DFT results

formula; space group; case; functional; result
HgTe0.381S0.619; P3221; random solid solution; r2SCAN+rVV10; "mixing energy 26.1 meV/atom; interaction parameter 0.221 eV per shared site; density 8.30 g/cm³; volume above Vegard's law 2.1 %"
brannerite-type V2ZnO6; -; point defect Vac_Zn; DFT-HSE06; emission width at 300 K (electron capture at charge +3) 0.80 eV